DFT results

Compound	Symmetry	Method	Remark	Formation energy [eV per atom]
rhombohedral Sc5Ti3N8	R-3m	mBEEF	doubtful: it includes the strain energy of another functional's geometry	-1.99
orthorhombic AuAg2	Immm	DFT (PBEsol)	-	-0.05
hexagonal Ta6NiGe2	P-62m	PET-OMat-S (machine-learned potential)	-	-0.26
Al4InP2Sb3	Imm2	DFT-LDA	doubtful: it includes the strain energy of another functional's geometry	-0.24
tetragonal Ga4Si2SeS	I-4	vdW-DF-cx	doubtful: it includes the strain energy of another functional's geometry	-0.27
orthorhombic Hf3CoPt2Ge3	Amm2	DFT (r2SCAN)	-	-0.82
tetragonal ZrSnSiGeO8	I-4m2	DFT (r2SCAN)	-	-2.58
monoclinic Sb6S4Te5	C2/m	PET-MAD-S 1.6+D3(BJ) (machine-learned potential)	-	-0.18